At the VASP (PBE, rigid bands) level, H/Ge2/CN (strain +3%, areal hole density 1.45e13 cm⁻²) shows a band gap change due to the Stark effect of -44 meV and a gate voltage of -1.22 V.